Simulation summary

We ran HSE on RbLiZnH4 [P21/m] and found that its calculated minimum direct energy gap is 5.36 eV and its calculated band gap with SOC is 5.26 eV.
When the 119Sn Mössbauer spectrum of SnAl$_3$Au$_4$Ca$_2$ [P$\bar{4}$m2] is calculated with r²SCAN, the tin isomer shift referenced to SnO$_2$ or CaSnO$_3$ is 1.71 mm/s, the Sn Mössbauer ΔE$_Q$ is 0.42 mm/s, the Sn-site V$_{zz}$ is -5.03 ×10²¹ V/m² and the electric field gradient asymmetry η at the tin nucleus is 0.00.
When ZnCaSr [I4mm] is calculated with r²SCAN, the average interband ε₂ between 800 and 2500 nm is 25.
We ran r²SCAN on Rh$_2$La$_2$Ge$_3$ [Cmcm] and found that its average volume per atom is 20.6 Å³/atom.
We ran r²SCAN+rVV10 on TlCs$_3$O$_3$ [C2/m] and found that its ΔH$_f$ is -1.28 eV atom⁻¹.
When Sr4BiSbO [Cmcm] is calculated with r²SCAN+rVV10, the closest Sr–O contact distance is 2.49 Å, the closest Sr–Sb contact distance is 3.33 Å and the closest Sr–Bi contact distance is 3.39 Å.
We ran r²SCAN on Pt$_4$TaSc [C2/m] and found that its unscreened plasma frequency is 4.74 eV, its root-mean-square Fermi velocity is 5.10 ×10⁵ m/s, its figure of merit ρ$_{0λ}$ is 12.2 ×10⁻¹⁶ Ω m², its plasma frequency along the direction where it is lowest is 3.28 eV, its maximum Drude plasma frequency is 6.31 eV and its ρ$_{0λ}$ along the best axis is 7.48 ×10⁻¹⁶ Ω m².
When Ir$_2$RhY$_4$ [R$\bar{3}$m] is calculated with r²SCAN, the Rh-site V$_{zz}$ is -0.62 ×10²¹ V/m² and the electric field gradient asymmetry η at the rhodium nucleus is 0.00.